[ωB97X-D3(BJ)] transition state of the gas-phase protolysis SiH3N(CH3)2 + HCOOH → SiH2(N(CH3)2)(OCHO) + H2, singlet-state reaction: length of the forming H–H bond = 0.94 Å, MBO of the forming H–H bond = 0.52
[ωB97X-D3(BJ)] gas-phase oxidative addition Ir(Me-amd)(CO)2 + H2 → IrH2(Me-amd)(CO)2, Me-amd: N,N'-dimethylacetamidinate: distance between the formerly bonded H atoms in the product = 2.16 Å, H–H Mayer bond order in the product (cleaved bond) = 0.02, Ir-H distance (shorter new bond in the product) = 1.59 Å, Ir-H Mayer bond order (shorter new bond in the product) = 0.88, Ir-H distance (longer new bond in the product) = 1.62 Å, Ir-H Mayer bond order (longer new bond in the product) = 0.85